Simulation summary

formula; symmetry; method; result; observed
Au₄Al; F4̄3m, cubic; r²SCAN; "D_calc 15.74 g cm⁻³; ΔE vs. competing phases 83 meV atom⁻¹; cohesive energy per atom 3.59 eV/atom; DOS(EF) 0.26 per eV per atom"; Au4Al (cubic): density = 16.38 g/cm³ (X-ray density from lattice constant)
TcPt3; Pm-3m; r²SCAN; "D_calc 18.49 g cm⁻³; ΔE vs. competing phases 134 meV atom⁻¹; cohesive energy per atom 5.87 eV/atom; DOS(EF) 0.87 per eV per atom"; -
chalcopyrite ZnSnP2; I-42d; r²SCAN+rVV10; "D_calc 4.57 g cm⁻³; ΔE vs. competing phases -32 meV atom⁻¹; cohesive energy per atom 3.33 eV/atom"; density = 4.53 g/cm³ (chalcopyrite, from lattice constants)
SrZnBiH; P63mc; r²SCAN; "D_calc 6.57 g cm⁻³; cohesive energy per atom 2.60 eV/atom"; -
LiNi₄CuSi₂; P4/mmm, tetragonal; r²SCAN; "D_calc 7.13 g cm⁻³; ΔE vs. competing phases 29 meV atom⁻¹; cohesive energy per atom 4.59 eV/atom; DOS(EF) 0.53 per eV per atom"; -
Ba₂SnBr₆; P3̄m1, trigonal; r²SCAN+rVV10; "D_calc 4.16 g cm⁻³; ΔE vs. competing phases 147 meV atom⁻¹; cohesive energy per atom 3.70 eV/atom"; -
Nb5Ni2Os11; Cmmm; r²SCAN; "D_calc 16.82 g cm⁻³; cohesive energy per atom 7.40 eV/atom; DOS(EF) 0.877 per eV per atom"; -
RbKSiF₆; P4/nmm, tetragonal; r²SCAN; "D_calc 3.19 g cm⁻³; ΔE vs. competing phases 2 meV atom⁻¹; cohesive energy per atom 4.70 eV/atom"; -